When interstitial Ir in monoclinic HfO2 (P21/c) (charge +2, spin 1/2, about Ci symmetry, nucleus: Hf with 7 O at 2.04 to 2.26 Å, 3.78 Å from the atom with the most spin, mean of 2 alike) is calculated with r²SCAN on HSE06 geometries (remark: hardly checked against measurements for such a metal; the isotropic part lacks core polarization), the A_iso(¹⁷⁷Hf) is -1.96 MHz and the ¹⁷⁷Hf anisotropic hyperfine parameter b (A∥ = a + 2b) is -0.09 MHz.
We ran r²SCAN+rVV10 on a C atom (in C12H14Y; bonded to 3 H and C; one of 2 alike) of the adsorbed product of the step O-H* + Y(MeCp)3 → O-Y(MeCp)2* + MeCpH on α-cristobalite SiO2(101) slab with single (Q3) silanols at a coverage of 4.9 nm⁻² (surface concentration Γ = 0.61 nm⁻²) (remark: the product may have lower forms) and found that its interatomic distance between bonded C and H atoms is 1.09 Å, its bonded C–C distance is 1.50 Å and its height above the topmost non-hydrogen atom of the adsorbate-free surface is 2.0 Å.